Simulation summary

Crystal & Space group & Theory & Remark & ΔE$_c$ relative to GaN (HSE06) [eV] & HSE06 valence band offset (hole barrier) from GaN [eV] & Minimum carrier injection barrier from GaN at the lowest-energy surface in HSE06 [eV] \\
\hline
rhombohedral GaAlO$_3$(0001) surface & R32 & band alignment (HSE06, as a correction to r²SCAN) & from the mean of two faces 0.3 eV apart & 1.74 & 1.12 & 1.12 \\